Computed values

When PtNiCu2Al6 intermetallic (Cm) is calculated with MS0 (remark: doubtful: it includes the strain energy of another functional's geometry), the E_form is -0.59 eV atom⁻¹.
We ran HSE06 on Ag4Cd2Si2SeSTe6 (P1) and found that its E_form is -0.32 eV atom⁻¹.
We ran r²SCAN+D3(BJ)-ATM on YZn2Ga intermetallic (P6_3/mmc) and found that its E_form is -0.45 eV atom⁻¹.
We ran OFR2 on CuNiAl3 intermetallic (Cmcm) and found that its E_form is -0.29 eV atom⁻¹.